Calculated properties

r2SCAN+rVV10 run on isolated Cu adatom on one Co layer pseudomorphic with Ru(0001) (remark: this method missed its lab check on metal adatoms; a lower site may have been missed; the added element's arrangement is assumed) finished: E_ads (vs. isolated atom, negative = bound) = -3.479 eV
r2SCAN+rVV10 run on isolated Cu adatom on Cu(111) with in-surface Bi at a concentration of 1/4 ML (remark: this method missed its lab check on metal adatoms; the added element's arrangement is assumed) finished: E_ads (vs. isolated atom, negative = bound) = -2.964 eV
RPBE run on single adatom of Cu on W(110) with one quarter of its top-layer sites taken by Mo (remark: the same calculation in r2SCAN+rVV10 missed its lab check on metal adatoms; the added element's arrangement is assumed) finished: E_ads (vs. isolated atom, negative = bound) = -3.080 eV
RPBE run on a single Mo adatom on Ta(110) with Cu in a quarter of its top layer (remark: the same calculation in r2SCAN+rVV10 missed its lab check on metal adatoms; the added element's arrangement is assumed) finished: E_ads (vs. isolated atom, negative = bound) = -4.465 eV
RPBE run on single adatom of Ru on Mo(110) with one quarter of its top-layer sites taken by W (remark: the same calculation in r2SCAN+rVV10 missed its lab check on metal adatoms; the added element's arrangement is assumed) finished: E_ads (vs. isolated atom, negative = bound) = -5.928 eV
rev-vdW-DF2 run on one ruthenium atom adsorbed on the bare (0001) face of β-phase Si₃N₄ (remark: the same calculation in r2SCAN+rVV10 missed its lab check on metal adatoms; the surface is metastable, as it has a lower form) finished: E_ads (vs. isolated atom, negative = bound) = -5.574 eV
GGA-PBEsol run on a single Ru adatom on Rh(111) under 1.5% of biaxial tension (remark: the same calculation in r2SCAN+rVV10 missed its lab check on metal adatoms; functionals disagree on its spin) finished: E_ads (vs. isolated atom, negative = bound) = -5.542 eV
RPBE run on a single Mo adatom on Ir(111) with a quarter monolayer of I (remark: the same calculation in r2SCAN+rVV10 missed its lab check on metal adatoms; the adatom is metastable, as it's lower once it enters or rearranges the surface; the added element's arrangement is assumed) finished: E_ads (vs. isolated atom, negative = bound) = -4.810 eV